Relaxed structures from a DFT study of these cases:
- N on Si's site with added H near the interface of nitrided SiO2 on Si(001)
- N on Si's site near the interface of nitrided SiO2 on Si(001)

They can include metastable forms and reference structures, such as a clean host or a free molecule. Learned potentials proposed many of the starting structures, and made any amorphous part.

A periodic cell (H6N10O79Si168), relaxed in r2SCAN:
263
Lattice="12.1738 0 0 0 12.1738 0 0.1774 0.0424 29.7856" pbc="T T T"
O 0.739 5.76 0.128
O 4.866 9.859 0.167
O 7.225 2.592 0.302
Si 10.711 11.712 0.322
Si 1.63 0.278 0.365
Si 4.027 5.379 0.55
Si 8.775 3.042 0.561
O 1.282 3.4 0.632
Si 10.773 7.884 0.591
Si 6.369 10.37 0.598
Si 5.793 1.912 0.666
Si 8.493 6.996 0.716
Si 3.42 9.282 0.711
Si 0.069 6.336 1.554
Si 9.797 1.249 1.728
Si 1.411 2.201 1.741
Si 10.938 9.875 1.809
Si 4.851 3.661 1.897
Si 8.607 4.965 1.879
Si 3.747 7.292 1.865
Si 7.344 8.641 1.891
Si 6.107 0.035 2
Si 2.418 10.929 1.967
Si 11.641 1.839 3.097
Si 10.549 5.444 3.09
Si 1.829 6.758 3.118
Si 8.027 0.617 3.214
Si 3.072 2.971 3.246
Si 6.731 4.327 3.192
Si 5.547 7.922 3.231
Si 9.154 9.285 3.24
Si 0.586 10.305 3.244
Si 4.238 11.642 3.294
Si 9.838 7.33 4.444
Si 12.193 0.026 4.531
Si 7.367 2.476 4.527
Si 11.04 3.646 4.517
Si 2.413 4.883 4.481
Si 6.129 6.11 4.592
Si 1.23 8.507 4.583
Si 4.884 9.76 4.564
Si 3.686 1.244 4.684
Si 8.562 11.026 4.655
Si 5.558 1.862 5.943
Si 9.191 3.078 5.887
Si 0.64 4.282 5.91
Si 4.25 5.492 5.875
Si 8.002 6.728 5.863
Si 11.578 7.925 5.921
Si 3.063 9.141 5.918
Si 6.705 10.384 5.935
Si 1.818 0.624 5.951
Si 10.406 11.613 5.959
Si 8.574 4.91 7.249
Si 6.114 0.023 7.305
Si 9.767 1.261 7.289
Si 1.229 2.47 7.29
Si 4.89 3.69 7.269
Si 12.19 6.106 7.277
Si 3.661 7.309 7.265
Si 7.353 8.542 7.252
Si 10.991 9.759 7.293
Si 2.443 10.96 7.284
Si 3.061 3.075 8.637
Si 6.728 4.31 8.609
Si 10.367 5.527 8.641
Si 1.84 6.718 8.644
Si 5.504 7.932 8.597
Si 9.152 9.16 8.648
Si 4.269 11.587 8.636
Si 7.944 0.622 8.651
Si 11.579 1.864 8.651
Si 0.64 10.348 8.662
Si 12.197 0.019 9.992
Si 3.64 1.236 9.986
Si 7.31 2.465 9.972
Si 10.963 3.701 9.98
Si 2.466 4.907 10.012
Si 6.121 6.136 9.974
Si 9.758 7.343 10.031
Si 1.228 8.525 10.038
Si 4.866 9.743 9.982
Si 8.536 10.968 10.026
Si 5.461 1.861 11.314
Si 9.137 3.09 11.32
Si 0.61 4.286 11.333
Si 1.837 0.618 11.374
Si 4.313 5.557 11.354
Si 7.909 6.743 11.376
Si 11.577 7.942 11.419
Si 3.05 9.148 11.39
Si 6.674 10.348 11.354
Si 10.39 11.57 11.357
Si 9.805 1.268 12.636
Si 6.021 0.02 12.655
Si 1.251 2.484 12.7
Si 4.894 3.708 12.679
Si 8.476 4.881 12.701
Si 12.179 6.067 12.739
Si 3.684 7.348 12.786
Si 7.27 8.546 12.768
Si 10.967 9.777 12.794
Si 2.389 10.957 12.766
Si 7.919 0.664 13.849
Si 3.026 3.305 13.998
Si 10.302 5.42 14.043
Si 11.629 1.823 14.055
Si 6.688 4.248 14.112
Si 1.89 6.525 14.059
Si 9.098 9.179 14.105
Si 4.198 11.637 14.083
Si 5.48 7.968 14.225
Si 0.609 10.317 14.226
Si 8.484 11.141 15.308
Si 3.699 1.416 15.366
Si 7.396 2.37 15.351
Si 10.998 3.635 15.433
Si 9.663 7.249 15.354
Si 5.964 5.981 15.531
Si 1.188 8.367 15.548
Si 12.206 0.075 15.57
Si 4.872 9.892 15.591
H 0.23 5.369 15.957
N 0.134 4.413 16.29
Si 5.719 1.321 16.616
Si 9.363 2.439 16.673
O 2.805 4.701 16.732
Si 7.804 6.899 16.734
Si 6.568 11.232 16.705
Si 10.103 12.175 16.686
Si 1.9 0.977 16.803
Si 11.327 8.03 16.801
Si 3.135 8.8 16.857
H 10.837 9.435 16.852
Si 4.081 5.7 16.996
O 7.186 8.446 17.008
O 3.595 7.247 17.097
Si 1.421 4.053 17.366
O 1.507 2.423 17.504
H 5.575 1.885 17.986
O 2.405 12.102 17.97
O 8.978 3.225 18.105
N 9.961 11.306 18.222
O 0.442 10.481 18.337
N 7.179 10.788 18.35
O 4.517 5.319 18.511
Si 7.043 9.08 18.511
N 3 9.433 18.494
Si 1.975 10.78 18.812
Si 8.432 6.659 19.025
Si 11.249 7.392 19.133
O 5.582 8.705 19.06
Si 8.48 11.641 19.088
Si 11.222 10.537 19.165
O 8.204 1.074 19.284
O 0.515 6.649 19.419
O 8.177 8.271 19.37
Si 8.386 2.679 19.517
Si 1.018 5.073 19.451
N 10.002 6.166 19.616
O 7.213 5.843 19.681
Si 4.102 8.77 19.682
O 6.93 3.28 19.959
Si 3.924 5.662 19.985
N 11.05 8.946 19.992
O 11.947 4.288 20.168
O 2.447 5.028 20.25
O 3.764 7.263 20.18
O 1.967 11.059 20.406
O 11.356 11.66 20.35
Si 10.444 4.751 20.631
O 8.778 11.12 20.601
Si 6.622 4.718 20.664
N 9.452 3.261 20.769
O 5.043 4.958 20.924
O 4.11 9.752 20.976
Si 10.118 11.633 21.399
Si 2.927 10.642 21.64
Si 10.802 8.961 21.733
O 7.453 4.935 22.042
O 9.871 0.857 22.08
O 10.6 5.299 22.171
O 9.489 8.145 22.211
Si 9.363 2.369 22.29
O 3.444 12.015 22.312
O 10.538 10.442 22.38
O 12.11 8.439 22.542
O 2.2 9.732 22.749
O 7.899 2.216 23.017
O 5.854 0.538 23.06
O 10.434 2.986 23.315
Si 11.05 4.465 23.491
O 5.526 5.567 23.535
Si 7.124 5.63 23.461
Si 4.321 0.351 23.557
O 0.483 4.408 23.586
O 7.549 7.185 23.598
Si 0.983 9.105 23.59
Si 8.844 8.159 23.711
Si 7.013 1.228 23.968
O 2.956 5.227 23.999
O 3.879 1.798 24.17
O 8.455 9.639 24.278
O 7.924 0.05 24.546
O 0.375 10.268 24.523
O 7.816 4.746 24.623
H 9.81 7.575 24.634
O 1.463 7.923 24.582
Si 1.622 4.629 24.698
Si 4.415 5.439 24.665
O 4.196 11.405 24.724
O 10.413 5.038 24.86
Si 8.763 10.99 25.136
O 10.313 11.465 25.069
O 6.223 1.961 25.225
Si 4.668 2.469 25.449
O 1.914 3.289 25.545
O 4.703 4.09 25.519
O 4.509 6.8 25.534
Si 9.054 4.632 25.658
Si 11.688 10.917 25.711
O 1.13 5.65 25.826
Si 0.939 7.223 25.945
O 5.404 9.392 25.881
Si 4.393 10.652 26.125
O 11.545 7.431 26.238
O 9.147 3.135 26.26
Si 5.302 7.867 26.466
O 0.389 12.045 26.466
O 3.01 9.994 26.683
O 8.386 10.759 26.691
O 6.78 7.328 26.763
N 3.804 2.045 26.904
O 8.818 5.657 26.866
O 11.286 9.88 26.877
Si 2.314 2.926 27.073
O 1.756 7.756 27.219
O 9.243 8.204 27.238
O 4.874 11.742 27.241
Si 10.843 8.406 27.311
O 10.827 1.459 27.49
Si 8.189 7.005 27.469
Si 9.435 2.251 27.593
O 1.183 2.003 27.727
Si 2.906 8.74 27.719
Si 12.277 0.821 27.752
N 8.257 1.044 27.844
H 7.294 1.35 27.788
O 4.352 7.987 27.779
Si 4.23 0.836 28.046
O 2.341 4.24 28.047
Si 8.457 11.541 28.108
O 9.564 3.298 28.843
O 11.365 8.113 28.799
O 9.875 11.31 28.887
O 2.967 0.401 28.969
O 5.368 1.465 29.009
O 7.946 6.801 29.041
O 7.303 10.853 29.012
H 5.109 5.622 29.172
O 2.573 9.202 29.218
N 0.233 0.084 29.335
Si 2.087 4.693 29.602

A periodic cell (H6N10O79Si168, charge +2), relaxed in r2SCAN:
263
Lattice="12.1738 0 0 0 12.1738 0 0.1774 0.0424 29.7856" pbc="T T T"
O 0.743 5.758 0.133
O 4.867 9.857 0.175
O 7.226 2.585 0.321
Si 10.709 11.719 0.311
Si 1.626 0.275 0.355
Si 8.774 3.046 0.549
Si 4.029 5.38 0.54
O 1.287 3.398 0.633
Si 10.774 7.885 0.588
Si 6.368 10.375 0.589
Si 5.79 1.908 0.658
Si 8.493 6.993 0.708
Si 3.417 9.28 0.7
Si 0.074 6.34 1.55
Si 9.799 1.254 1.734
Si 1.41 2.204 1.741
Si 10.931 9.879 1.81
Si 4.853 3.666 1.899
Si 8.607 4.966 1.888
Si 3.75 7.289 1.867
Si 7.344 8.642 1.889
Si 6.103 0.035 2.01
Si 2.415 10.928 1.964
Si 11.638 1.845 3.098
Si 10.55 5.447 3.089
Si 1.83 6.761 3.116
Si 8.026 0.622 3.211
Si 3.075 2.974 3.243
Si 6.731 4.326 3.191
Si 5.548 7.925 3.228
Si 9.149 9.289 3.238
Si 0.581 10.312 3.238
Si 4.232 11.641 3.293
Si 9.837 7.33 4.449
Si 12.19 0.03 4.536
Si 7.364 2.478 4.539
Si 11.038 3.651 4.524
Si 2.413 4.889 4.483
Si 6.131 6.111 4.595
Si 1.23 8.51 4.58
Si 4.883 9.76 4.569
Si 3.681 1.25 4.685
Si 8.559 11.029 4.661
Si 5.552 1.864 5.945
Si 9.189 3.087 5.895
Si 0.641 4.287 5.909
Si 4.25 5.497 5.873
Si 8.002 6.727 5.868
Si 11.58 7.929 5.918
Si 3.06 9.143 5.916
Si 6.702 10.388 5.939
Si 1.814 0.632 5.951
Si 10.404 11.62 5.962
Si 6.109 0.028 7.313
Si 9.771 1.271 7.297
Si 1.229 2.476 7.296
Si 4.889 3.697 7.27
Si 8.572 4.915 7.27
Si 12.188 6.109 7.279
Si 3.656 7.313 7.268
Si 7.347 8.538 7.255
Si 10.989 9.759 7.296
Si 2.443 10.964 7.286
Si 7.943 0.63 8.648
Si 3.061 3.086 8.636
Si 6.715 4.32 8.62
Si 1.835 6.722 8.641
Si 5.493 7.935 8.603
Si 9.151 9.16 8.642
Si 4.261 11.593 8.641
Si 11.584 1.881 8.661
Si 10.373 5.534 8.652
Si 0.642 10.353 8.661
Si 12.19 0.023 9.994
Si 3.64 1.252 9.988
Si 7.323 2.477 9.969
Si 10.976 3.714 10.006
Si 2.462 4.914 10.013
Si 6.101 6.142 9.996
Si 9.747 7.347 10.036
Si 1.22 8.522 10.041
Si 4.863 9.747 9.99
Si 8.537 10.969 10.009
Si 5.474 1.847 11.307
Si 9.138 3.103 11.327
Si 6.686 10.347 11.34
Si 10.379 11.578 11.344
Si 1.843 0.613 11.369
Si 0.631 4.318 11.359
Si 4.274 5.567 11.38
Si 7.901 6.747 11.378
Si 11.564 7.978 11.421
Si 3.033 9.155 11.39
Si 9.793 1.267 12.627
Si 6.043 12.185 12.649
Si 1.192 2.473 12.711
Si 4.933 3.721 12.678
Si 8.479 4.895 12.704
Si 12.137 6.088 12.758
Si 3.676 7.363 12.83
Si 7.285 8.558 12.762
Si 10.964 9.81 12.805
Si 2.382 10.961 12.773
Si 7.924 0.663 13.859
Si 3.171 2.83 13.855
Si 1.718 6.905 14.036
Si 11.569 1.851 14.069
Si 6.712 4.241 14.129
Si 10.282 5.443 14.064
Si 9.103 9.2 14.109
Si 4.249 11.528 14.052
Si 5.51 7.973 14.227
Si 0.581 10.44 14.241
Si 9.688 7.285 15.348
Si 8.519 11.153 15.32
Si 3.772 1.222 15.415
Si 7.418 2.37 15.357
Si 11.039 3.7 15.457
Si 6.042 6.009 15.518
Si 12.205 0.164 15.607
H 2.395 5.054 15.606
Si 1.13 8.555 15.619
Si 4.927 9.867 15.607
N 0.174 4.353 16.244
O 2.79 4.8 16.48
Si 5.786 1.293 16.639
Si 10.113 0.027 16.719
Si 9.382 2.466 16.676
Si 7.856 6.932 16.745
Si 6.616 11.216 16.725
Si 11.301 8.06 16.834
Si 1.941 0.979 16.852
Si 4.156 5.789 16.945
Si 3.146 8.86 16.861
H 10.743 9.439 16.914
O 3.589 7.287 17.045
O 7.204 8.459 17.022
Si 1.311 4.022 17.36
O 1.755 2.457 17.559
H 5.555 1.871 17.99
O 2.405 12.089 18.007
O 8.979 3.232 18.107
N 9.967 11.32 18.239
O 4.329 5.216 18.433
O 0.437 10.474 18.351
N 7.191 10.78 18.369
Si 7.047 9.075 18.535
N 3.005 9.438 18.501
Si 1.965 10.767 18.847
Si 8.431 6.653 19.035
O 5.574 8.697 19.047
Si 8.487 11.645 19.111
Si 11.236 7.395 19.154
Si 11.219 10.534 19.188
O 8.2 1.074 19.275
Si 1 5.081 19.448
O 0.506 6.651 19.416
O 8.166 8.257 19.398
Si 8.387 2.676 19.52
O 7.181 5.818 19.606
N 9.992 6.162 19.623
Si 4.1 8.755 19.685
O 6.924 3.268 19.945
Si 3.874 5.624 19.958
N 11.04 8.944 20.008
O 11.927 4.268 20.112
O 3.756 7.228 20.109
O 2.405 5.008 20.272
O 1.958 11.022 20.437
O 11.359 11.655 20.369
Si 6.613 4.711 20.633
Si 10.438 4.737 20.626
O 8.783 11.12 20.617
N 9.446 3.256 20.771
O 5.025 4.935 20.85
O 4.103 9.71 20.991
Si 10.122 11.631 21.423
Si 2.933 10.616 21.668
Si 10.8 8.955 21.758
O 7.441 4.971 21.999
O 9.869 0.859 22.089
O 10.625 5.29 22.155
O 9.49 8.135 22.23
Si 9.356 2.368 22.3
O 3.458 11.996 22.311
O 10.536 10.437 22.4
O 12.117 8.435 22.546
O 2.216 9.71 22.781
O 7.888 2.224 23.012
O 5.856 0.531 23.064
O 10.427 2.99 23.318
Si 7.108 5.638 23.436
Si 11.057 4.463 23.487
O 5.511 5.536 23.506
Si 4.323 0.347 23.559
O 0.488 4.396 23.581
O 7.509 7.199 23.576
Si 0.986 9.09 23.608
Si 8.814 8.158 23.72
Si 7.011 1.229 23.969
O 2.948 5.23 24.005
O 3.881 1.796 24.165
O 8.44 9.644 24.277
O 7.935 0.061 24.547
O 0.374 10.255 24.536
O 7.824 4.759 24.587
O 1.456 7.903 24.594
Si 1.619 4.623 24.701
Si 4.414 5.433 24.656
H 9.754 7.558 24.661
O 4.189 11.408 24.731
O 10.417 5.051 24.848
Si 8.758 10.991 25.134
O 10.311 11.456 25.075
O 6.223 1.96 25.229
Si 4.668 2.467 25.445
O 1.915 3.28 25.544
O 4.701 4.088 25.518
O 4.53 6.796 25.517
Si 9.053 4.645 25.635
Si 11.686 10.913 25.717
O 1.11 5.632 25.835
O 5.399 9.391 25.882
Si 0.926 7.205 25.954
Si 4.385 10.646 26.125
O 9.144 3.149 26.245
O 11.533 7.429 26.244
Si 5.302 7.866 26.46
O 0.384 12.048 26.467
O 3.002 9.986 26.683
O 8.375 10.761 26.69
O 8.813 5.666 26.847
O 6.78 7.34 26.775
N 3.805 2.042 26.903
O 11.287 9.884 26.893
Si 2.317 2.922 27.069
O 1.746 7.74 27.228
O 4.868 11.731 27.25
O 9.242 8.211 27.269
Si 10.842 8.409 27.318
O 10.828 1.477 27.497
Si 8.189 7.005 27.468
Si 9.432 2.265 27.575
Si 12.275 0.83 27.744
H 7.294 1.352 27.696
O 1.19 2.002 27.738
Si 2.899 8.728 27.711
N 8.254 1.057 27.826
O 4.345 7.975 27.772
Si 4.227 0.832 28.04
O 2.346 4.239 28.045
Si 8.451 11.555 28.096
O 9.553 3.307 28.835
O 11.376 8.116 28.806
O 9.865 11.33 28.888
O 2.969 0.399 28.976
O 5.363 1.46 29.012
O 7.95 6.777 29.043
O 7.301 10.871 29.016
H 5.124 5.626 29.175
O 2.572 9.194 29.216
N 0.229 0.09 29.336
Si 2.087 4.691 29.593

A periodic cell (H6N10O79Si168, charge +2), relaxed in r2SCAN:
263
Lattice="12.1738 0 0 0 12.1738 0 0.1774 0.0424 29.7856" pbc="T T T"
O 0.738 5.768 0.135
O 4.864 9.869 0.173
O 7.222 2.592 0.318
Si 10.706 11.723 0.316
Si 1.625 0.283 0.361
Si 4.025 5.386 0.549
Si 8.77 3.052 0.556
O 1.278 3.41 0.641
Si 10.771 7.891 0.594
Si 6.366 10.385 0.593
Si 5.788 1.913 0.667
Si 8.491 6.996 0.712
Si 3.417 9.288 0.704
Si 0.068 6.344 1.555
Si 9.793 1.258 1.732
Si 1.405 2.209 1.742
Si 10.926 9.884 1.812
Si 4.846 3.667 1.898
Si 8.601 4.971 1.888
Si 3.745 7.298 1.867
Si 7.34 8.648 1.883
Si 6.099 0.04 2.012
Si 2.41 10.932 1.966
Si 11.631 1.847 3.101
Si 10.544 5.45 3.094
Si 1.827 6.765 3.118
Si 8.021 0.625 3.216
Si 3.067 2.977 3.245
Si 6.723 4.328 3.193
Si 5.546 7.929 3.228
Si 9.143 9.291 3.24
Si 0.576 10.313 3.243
Si 4.227 11.644 3.297
Si 9.828 7.334 4.449
Si 12.181 0.032 4.535
Si 7.356 2.48 4.537
Si 11.027 3.652 4.524
Si 2.404 4.89 4.481
Si 6.122 6.114 4.592
Si 1.222 8.512 4.58
Si 4.877 9.762 4.567
Si 3.673 1.25 4.684
Si 8.551 11.03 4.66
Si 5.542 1.865 5.946
Si 9.178 3.088 5.898
Si 0.631 4.287 5.909
Si 4.24 5.498 5.871
Si 7.992 6.726 5.868
Si 11.572 7.929 5.919
Si 3.054 9.143 5.917
Si 6.695 10.386 5.942
Si 1.806 0.632 5.951
Si 10.394 11.621 5.965
Si 6.097 0.025 7.311
Si 9.756 1.273 7.298
Si 1.216 2.476 7.292
Si 4.876 3.698 7.267
Si 8.558 4.915 7.271
Si 12.175 6.108 7.277
Si 3.646 7.312 7.266
Si 7.335 8.533 7.255
Si 10.98 9.76 7.294
Si 2.432 10.964 7.283
Si 3.049 3.083 8.633
Si 6.699 4.319 8.621
Si 1.824 6.72 8.638
Si 5.482 7.927 8.606
Si 9.142 9.152 8.638
Si 4.249 11.587 8.643
Si 7.925 0.63 8.651
Si 11.572 1.879 8.66
Si 10.363 5.53 8.654
Si 0.633 10.352 8.66
Si 12.177 0.023 9.991
Si 3.627 1.249 9.986
Si 7.3 2.478 9.974
Si 10.961 3.71 10.006
Si 2.449 4.911 10.009
Si 6.087 6.137 10.003
Si 9.734 7.341 10.038
Si 1.207 8.519 10.037
Si 4.85 9.739 9.992
Si 8.518 10.961 9.997
Si 5.45 1.842 11.32
Si 9.121 3.101 11.325
Si 6.673 10.339 11.338
Si 10.359 11.563 11.327
Si 1.832 0.613 11.367
Si 0.622 4.312 11.358
Si 4.256 5.555 11.384
Si 7.891 6.739 11.383
Si 11.557 7.976 11.426
Si 3.014 9.147 11.394
Si 9.751 1.243 12.6
Si 6.026 12.173 12.65
Si 1.171 2.467 12.713
Si 4.91 3.721 12.702
Si 8.469 4.887 12.712
Si 12.113 6.071 12.767
Si 3.677 7.355 12.84
Si 7.271 8.553 12.76
Si 10.94 9.809 12.799
Si 2.37 10.961 12.767
Si 7.9 0.652 13.862
Si 3.138 2.833 13.879
Si 11.522 1.832 14.024
Si 1.664 7.013 13.991
Si 6.699 4.248 14.137
Si 10.267 5.433 14.087
Si 9.086 9.192 14.109
Si 4.238 11.496 14.053
Si 5.511 7.96 14.238
Si 0.564 10.443 14.225
Si 8.502 11.145 15.322
Si 3.786 1.209 15.395
Si 7.401 2.368 15.356
Si 11.026 3.649 15.431
Si 9.665 7.281 15.356
Si 6.016 6 15.536
Si 12.149 0.164 15.582
Si 1.106 8.589 15.643
Si 4.919 9.845 15.618
N 0.268 4.145 16.122
O 2.896 4.706 16.512
Si 5.78 1.283 16.648
Si 10.082 0.031 16.729
Si 9.365 2.463 16.675
Si 6.605 11.205 16.735
Si 1.936 0.882 16.769
Si 7.832 6.923 16.752
Si 11.269 8.082 16.834
Si 4.113 5.735 16.932
Si 3.141 8.826 16.87
H 10.71 9.46 16.91
O 3.519 7.244 17.028
O 7.19 8.457 17.031
Si 1.462 4.221 17.194
O 1.821 2.438 17.663
H 5.53 1.864 17.996
O 2.385 12.093 18.013
O 8.963 3.235 18.102
N 9.955 11.324 18.247
O 0.428 10.478 18.353
N 7.181 10.777 18.381
O 4.471 5.319 18.453
Si 7.041 9.071 18.545
N 2.999 9.427 18.508
H 2.168 2.321 18.564
Si 1.957 10.748 18.853
Si 8.432 6.653 19.038
O 5.568 8.689 19.06
Si 8.475 11.648 19.122
Si 11.23 7.42 19.153
Si 11.208 10.543 19.194
O 8.191 1.079 19.277
Si 1.016 5.134 19.356
O 0.516 6.697 19.402
O 8.168 8.259 19.401
Si 8.385 2.682 19.521
O 7.201 5.819 19.64
N 10.006 6.171 19.607
Si 4.099 8.76 19.704
Si 3.913 5.651 19.946
O 6.926 3.269 19.964
O 11.951 4.281 20
N 11.034 8.959 20.016
O 2.432 4.994 20.164
O 3.741 7.245 20.159
O 1.964 11.043 20.434
O 11.357 11.669 20.369
Si 10.473 4.733 20.585
O 8.78 11.129 20.627
Si 6.618 4.714 20.657
N 9.467 3.262 20.754
O 5.028 4.941 20.875
O 4.108 9.739 20.991
Si 10.122 11.642 21.428
Si 2.935 10.635 21.675
Si 10.802 8.966 21.769
O 7.449 4.962 22.022
O 9.875 0.873 22.085
O 10.696 5.279 22.108
O 9.497 8.142 22.241
Si 9.36 2.383 22.294
O 3.454 12.02 22.312
O 10.54 10.45 22.403
O 12.125 8.449 22.546
O 2.216 9.725 22.779
O 7.891 2.235 23
O 5.856 0.546 23.06
O 10.432 3.003 23.308
Si 11.078 4.47 23.469
O 5.516 5.548 23.516
Si 7.113 5.643 23.454
Si 4.327 0.358 23.567
O 0.506 4.384 23.582
O 7.518 7.204 23.583
Si 0.989 9.103 23.615
Si 8.818 8.169 23.732
Si 7.015 1.242 23.965
O 2.954 5.239 24.014
O 3.883 1.804 24.175
O 8.441 9.658 24.277
O 7.943 0.074 24.534
O 0.377 10.271 24.536
O 7.824 4.765 24.606
O 1.459 7.914 24.597
Si 1.626 4.627 24.709
Si 4.419 5.443 24.667
H 9.76 7.577 24.673
O 4.195 11.407 24.725
O 10.418 5.077 24.81
Si 8.76 11.005 25.137
O 10.314 11.464 25.075
O 6.228 1.972 25.224
Si 4.673 2.477 25.455
O 4.707 4.097 25.526
O 4.534 6.807 25.525
O 1.924 3.289 25.555
Si 9.073 4.662 25.633
Si 11.69 10.927 25.722
O 1.099 5.64 25.829
O 5.409 9.398 25.883
Si 0.928 7.214 25.959
Si 4.389 10.65 26.126
O 9.177 3.169 26.246
O 11.537 7.445 26.251
Si 5.313 7.875 26.466
O 0.388 12.063 26.468
O 3.006 9.984 26.677
O 8.373 10.78 26.69
O 8.846 5.691 26.839
O 6.792 7.343 26.77
N 3.811 2.05 26.912
O 11.296 9.898 26.897
Si 2.322 2.93 27.082
O 1.76 7.737 27.228
O 4.866 11.738 27.246
O 9.246 8.233 27.273
Si 10.847 8.425 27.327
O 10.832 1.485 27.5
Si 8.202 7.018 27.469
Si 9.441 2.28 27.581
H 7.297 1.379 27.744
O 1.194 2.01 27.744
Si 2.908 8.732 27.714
Si 12.278 0.837 27.752
N 8.259 1.073 27.826
O 4.357 7.986 27.778
Si 4.229 0.835 28.048
O 2.346 4.249 28.053
Si 8.45 11.571 28.101
O 9.553 3.32 28.841
O 11.378 8.126 28.813
O 9.865 11.335 28.887
O 2.969 0.403 28.98
O 5.369 1.458 29.016
O 7.957 6.779 29.039
O 7.297 10.89 29.018
H 5.116 5.629 29.179
O 2.574 9.202 29.214
N 0.229 0.093 29.339
Si 2.084 4.7 29.602
